{"formula": "reaction Ru(CH2CHCH2)2(cod)(g) + 3 CH3CH2OH(g) → Ru(s) + 14/3 CH3CHCH2(g) + 3 CH3CHO(g)", "case": "cod: 1,5-cyclooctadiene", "xc": "CCSD(T) with measured sublimation enthalpies", "reaction enthalpy at 298 K [eV]": 1.00}
{"formula": "transformation of Nb(O)(OH)2(ONb(O)(OH)2) into Nb(O)Cl(OH)2 and Nb(O)(OH)3 by reaction with HCl under aqueous conditions", "case": "un-ionized molecules at 1 M in pure water, without explicit solvation", "xc": "r²SCAN-D4/SMD//B3LYP-D4", "remark": "checked against only a few measurements", "reaction free energy at 25 °C [kJ/mol]": -19.0}
{"formula": "amorphous oxide with a metal composition of In:Ga:Zn = 1:3:2", "case": "O atom (neighbours Zn at 1.95 Å (which has 4 O), Zn at 2.04 Å (4 O), In at 2.10 Å (5 O), In at 2.14 Å (6 O)), quenched sample no. 2, free of defects", "xc": "r²SCAN", "remark": "not checked against measurements; a learned potential made the glass", "O 1s XPS binding energy shift (initial-state approximation) referenced to the mean of all O sites in the defect-free film [eV]": -0.26}
{"formula": "Mo(CH3NCH2)(N(CH3)2) on Mo5Si3(110) terminated by silicon", "xc": "rev-vdW-DF2", "total net Bader charge summed over the adsorbate atoms [e]": -0.24, "adsorbate-induced work function change, one adsorbate per 1.01 nm² [eV]": -1.10, "highest adsorbate normal-mode frequency (harmonic approximation) [cm-1]": 3003}